Calculated properties

MnFeNi<sub>6</sub> intermetallic (space group P4/mmm) (biaxial ε<sub>∥</sub> = +2.4%, (001) plane) was studied in DFT (PBE), where its density of states within about 0.2 eV of the Fermi level equals 0.726 states/eV per atom, its spin polarisation near the Fermi level equals -45.46 %, its largest spin moment on one atom equals 3.394 μB, its energy relative to the unstrained cell equals 8.655 meV/atom and its mean in-plane stress, positive in tension equals 4.756 GPa. Within DFT (PBEsol), a sheet of ordered NbS<sub>1.5</sub>Se<sub>0.5</sub> is found to have a density of states within about 0.2 eV of the Fermi level of 0.794 states/eV per atom. full-Heusler Co<sub>2</sub>FeSi was studied in TPSS (remark: doubtful), where its density of states within about 0.2 eV of the Fermi level equals 0.595 states/eV per atom and its spin polarisation near the Fermi level equals -40.97 %. Within AM05, B2 AlIr (space group Pm-3m) (7.5 GPa) is found to have a density of states within about 0.2 eV of the Fermi level of 0.245 states/eV per atom and a mean Fermi velocity of 4.839 10⁵ m/s. Ba<sub>2</sub>RuNbO<sub>6</sub> (barium ruthenium niobium oxide) (space group P4/mmm) was studied in DFT-LDA, where its density of states within about 0.2 eV of the Fermi level equals 0.354 states/eV per atom and its largest spin moment on one atom equals 0.566 μB. Within DFT-LDA, CGeInNb (space group R3m) (lattice fixed to that of GaNbCGe) is found to have a density of states within about 0.2 eV of the Fermi level of 0.463 states/eV per atom and a mean Fermi velocity of 5.731 10⁵ m/s. GeSi<sub>5</sub>Ti<sub>2</sub>V (space group I4mm) was studied in DFT (PBE), where its density of states within about 0.2 eV of the Fermi level equals 0.677 states/eV per atom. Pt<sub>3</sub>Pd<sub>5</sub> intermetallic (space group Cmm2) (biaxial ε<sub>∥</sub> = +2%, (001) plane) was studied in DFT (PBEsol), where its density of states within about 0.2 eV of the Fermi level equals 1.983 states/eV per atom, its energy relative to the unstrained cell equals 11.63 meV/atom and its mean in-plane stress, positive in tension equals 6.457 GPa. cobalt monoboride (CoB) (space group Pnma) (biaxial ε<sub>∥</sub> = -0.8%, (001) plane) was studied in DFT-LDA (remark: doubtful), where its density of states within about 0.2 eV of the Fermi level equals 0.144 states/eV per atom. Within rSCAN, GeIr<sub>3</sub>Si<sub>2</sub>Ti<sub>3</sub> (space group P-6) (+2% (0001) biaxial strain, out-of-plane dimension fixed) is found to have a density of states within about 0.2 eV of the Fermi level of 0.759 states/eV per atom. Within DFT (PBEsol), cubic vanadium(IV) carbide (biaxial ε<sub>∥</sub> = +2%, (001) plane) is found to have a density of states within about 0.2 eV of the Fermi level of 0.570 states/eV per atom, a mean Fermi velocity of 4.648 10⁵ m/s, an energy relative to the unstrained cell of 15.65 meV/atom and a mean in-plane stress, positive in tension of 13.96 GPa. PtAg intermetallic (space group P-6m2) ([0001] axis strained uniaxially by +1.5%) was studied in WC, where its density of states within about 0.2 eV of the Fermi level equals 0.397 states/eV per atom, its mean Fermi velocity equals 8.700 10⁵ m/s, its energy relative to the unstrained cell equals 2.006 meV/atom and its uniaxial stress, positive in tension equals 3.272 GPa. Within DFT (PBE), cerium monosilicide (CeSi) (space group Pnma) ([010] axis strained uniaxially by -3%) is found to have a density of states within about 0.2 eV of the Fermi level of 2.752 states/eV per atom, a spin polarisation near the Fermi level of 52.29 %, a largest spin moment on one atom of 0.631 μB, an energy relative to the unstrained cell of 6.567 meV/atom and a uniaxial stress, positive in tension of -3.062 GPa. Within GFN1-xTB (tight binding), ordered Si<sub>0.5</sub>Ge<sub>0.5</sub> (space group P6<sub>3</sub>/mmc) is found to have a density of states within about 0.2 eV of the Fermi level of 0.495 states/eV per atom, a mean Fermi velocity of 6.307 10⁵ m/s and an energy relative to the R-3m structure of 371.1 meV/atom. Within PW91, CuCd<sub>2</sub>ZnO<sub>4</sub> (copper cadmium zinc oxide) (space group P3m1) is found to have a density of states within about 0.2 eV of the Fermi level of 0.426 states/eV per atom, a spin polarisation near the Fermi level of -42.55 % and a largest spin moment on one atom of 0.297 μB. C<sub>3</sub>HfSi<sub>2</sub> (space group P3m1) was studied in DFT (PBEsol), where its density of states within about 0.2 eV of the Fermi level equals 0.289 states/eV per atom. Co<sub>3</sub>GePtSi<sub>3</sub> (space group Pm) (lattice fixed to that of Co<sub>3</sub>NiGeSi<sub>3</sub>) was studied in DFT (PBEsol), where its density of states within about 0.2 eV of the Fermi level equals 0.316 states/eV per atom. Within SCAN, rock-salt columbium carbide (space group Fm-3m) is found to have a density of states within about 0.2 eV of the Fermi level of 0.350 states/eV per atom and a mean Fermi velocity of 8.515 10⁵ m/s. HfTaC<sub>2</sub> (hafnium tantalum carbide) (space group P-4m2) (biaxial ε<sub>∥</sub> = -1%, (100) plane) was studied in DFT (PBE), where its density of states within about 0.2 eV of the Fermi level equals 0.326 states/eV per atom and its mean Fermi velocity equals 6.044 10⁵ m/s. Cd<sub>3</sub>SeTe<sub>2</sub> (space group P-3m1) was studied in DFT (PBE) (remark: doubtful), where its density of states within about 0.2 eV of the Fermi level equals 0.354 states/eV per atom. ordered NiSi<sub>0.25</sub>Ge<sub>0.75</sub> (space group Pm) (biaxial ε<sub>∥</sub> = -1.6%, (100) plane) was studied in DFT (r2SCAN), where its density of states within about 0.2 eV of the Fermi level equals 0.253 states/eV per atom, its energy relative to the unstrained cell equals 5.236 meV/atom and its mean in-plane stress, positive in tension equals -3.848 GPa. Within DFT (PBEsol), C40 vanadium disilicide ([11-20] axis strained uniaxially by -0.8%) is found to have a density of states within about 0.2 eV of the Fermi level of 0.588 states/eV per atom, an energy relative to the unstrained cell of 1.002 meV/atom and a uniaxial stress, positive in tension of -3.063 GPa. WNb<sub>2</sub> intermetallic (space group P-3m1) was studied in DFT (r2SCAN), where its density of states within about 0.2 eV of the Fermi level equals 0.917 states/eV per atom. Within WC, ordered VGe<sub>0.5</sub>Sn<sub>0.5</sub> (space group P3m1) is found to have a density of states within about 0.2 eV of the Fermi level of 1.157 states/eV per atom and a mean Fermi velocity of 2.980 10⁵ m/s.